First-principles data

| Compound | Symmetry | Functional | net magnetic moment μ [Bohr magnetons per atom] |
|---|---|---|---|
| K5V3Br12 | P-62m | r2SCAN+U+rVV10 | 0.40 |
| KCuHF6 | P1 | r2SCAN | 0.11 |